amorphous InGaZnO4, In atom (bonded to 6 O; 3.55 Å from the defect) at an O vacancy holding one H (charge +1; as H on metal; the missing O was bonded to 2 In, 1 Ga and 1 Zn; nearest metals In at 2.0 Å, Zn at 2.1 Å, Ga at 2.2 Å, In at 2.8 Å and Zn at 3.2 Å) by HSE06 on r2SCAN geometries (remark: such values missed their lab check, which had only other elements; a learned potential made the glass) → quadrupole coupling C_Q of ¹¹⁵In -246 MHz